At the DFT-PBEsol level, Ni₂PdCr [F222] shows a magnetization M of 0.00 μ_B/atom.
According to DFT-PBEsol, SnCa₆Sr₆Si₅ [P6̄] (under biaxial strain of +0.75% in the (0001) plane) has a volume of 30.4 Å³/atom.
According to PET-OMat-S (machine-learned potential), PbCo₂V [Fm3̄m] has a softest optical mode frequency at q = 0 (negative if unstable) of 153.8 cm^-1.
At the vdW-DF-cx level, Co3CuInBi [P3m1] shows a ΔEf of 0.39 eV per atom.
According to DFT (r2SCAN), Ga₅In₂PSb₆ [R3m] has a density of 5.410 g cm⁻³, a mean nearest-neighbor separation of 2.630 angstrom, a unit cell dimension a of 4.358 angstrom, a length of lattice vector c of 75.02 angstrom and an average Sb-site bond length (4 nearest neighbors) of 2.698 angstrom.
At the hybrid DFT (HSE06) level, Sn₂ZnNiU₂ [P6̄m2] (under biaxial strain of +3% in the (0001) plane) (remark: doubtful: the result may have an error that comes from the set-up or the analysis) shows a largest local magnetic moment (spin contribution) of 2.402 μ_B.
At the DFT-PBEsol level, GaAl₂Mn [P6₃/mmc] (up-down-up-down spin configuration) shows an average DOS within approximately ±0.4 eV of the Fermi level of 0.756 states/eV per atom, a largest local magnetic moment (spin contribution) of 1.308 μ_B and a ΔE vs. the calculation with initially parallel spins of 13.61 meV per Mn atom.
According to PET-OMAD-S (machine-learned potential), Mg4La2PtCd [Amm2] has a volume of 24.3 Å³/atom.